LuTaO4(010) [P2/c]/Nb2O5(111) [C2/c] heterojunction; r2SCAN+rVV10 with HSE06 band edges; valence band discontinuity ΔEv (positive if higher in LuTaO4) 0.0469 eV; conduction band discontinuity ΔEc (positive if higher in LuTaO4) 1.65 eV
AlP(100) [F-43m]/Bi2O3(10-1) [P21/c] heterojunction; r2SCAN+rVV10 with HSE06 band edges; valence band discontinuity ΔEv (positive if higher in AlP) 0.698 eV; conduction band discontinuity ΔEc (positive if higher in AlP) -0.0968 eV
SiGe(110) [F-43m]/ZnV2O6(001) [C2/m] heterojunction; r2SCAN+rVV10 with HSE06 band edges; valence band discontinuity ΔEv (positive if higher in SiGe) 2.98 eV; conduction band discontinuity ΔEc (positive if higher in SiGe) 0.408 eV
I4/mmm Ba2ZrS4(001) on P63mc CdS(11-20); r2SCAN+rVV10 with HSE06 band edges; valence band discontinuity ΔEv (positive if higher in Ba2ZrS4) -0.293 eV; conduction band discontinuity ΔEc (positive if higher in Ba2ZrS4) -1.12 eV
I-42d CuInS2(110) on F-43m CdTe(110); r2SCAN+rVV10 with HSE06 band edges; valence band discontinuity ΔEv (positive if higher in CuInS2) 0.139 eV; conduction band discontinuity ΔEc (positive if higher in CuInS2) 0.0361 eV
ZnIn2Se4(001) [I-4]/BaSrTi2O6(110) [I4mm] [perovskite (100)] heterojunction, lattice match 2; r2SCAN+rVV10 with HSE06 band edges; valence band discontinuity ΔEv (positive if higher in ZnIn2Se4) 1.88 eV; conduction band discontinuity ΔEc (positive if higher in ZnIn2Se4) 0.394 eV
GaSb(110) [F-43m]/CaO(100) [Fm-3m] heterojunction; r2SCAN+rVV10 with HSE06 band edges; valence band discontinuity ΔEv (positive if higher in GaSb) 2.24 eV; conduction band discontinuity ΔEc (positive if higher in GaSb) -2.45 eV
Fm-3m CaF2(110) on Fm-3m KI(100); r2SCAN+rVV10 with HSE06 band edges; valence band discontinuity ΔEv (positive if higher in CaF2) -3.53 eV; conduction band discontinuity ΔEc (positive if higher in CaF2) 1.26 eV
Fm-3m PbTe(100) on Fm-3m KBr(100); r2SCAN+rVV10 with HSE06 band edges; valence band discontinuity ΔEv (positive if higher in PbTe) 2.59 eV; conduction band discontinuity ΔEc (positive if higher in PbTe) -2.54 eV
ZnTe(100) [F-43m]/GeTe(100) [Fm-3m] heterojunction, lattice match 2; r2SCAN+rVV10 with HSE06 band edges; valence band discontinuity ΔEv (positive if higher in ZnTe) -0.534 eV; conduction band discontinuity ΔEc (positive if higher in ZnTe) 1.22 eV
Cm InGa3N4(010) [wurtzite (11-20)] on I4/mmm Sr2ZnN2(001); r2SCAN+rVV10 with HSE06 band edges; valence band discontinuity ΔEv (positive if higher in InGa3N4) 0.218 eV; conduction band discontinuity ΔEc (positive if higher in InGa3N4) 0.785 eV
ZnF2(101) [P42/mnm]/Bi2O3(010) [P21/c] heterojunction; r2SCAN+rVV10 with HSE06 band edges; valence band discontinuity ΔEv (positive if higher in ZnF2) -3.01 eV; conduction band discontinuity ΔEc (positive if higher in ZnF2) 0.0858 eV